compound & space group & case & method & remark & isotropic ¹⁷⁷Hf hyperfine coupling a [MHz] & axial ¹⁷⁷Hf hyperfine coupling b (A∥ = a + 2b) [MHz] \\
\hline
monoclinic hafnia & P2$_{1}$/c & interstitial carbon atom (C$_{\mathrm{i}}$), charge +1, spin 1/2, about C1 symmetry, nucleus: Hf with 7 O at 2.04 to 2.32 Å, 3.35 Å from the atom with the most spin & DD-PBE0 on HSE06 geometries & the isotropic part lacks core polarization & 15.3 & 1.19 \\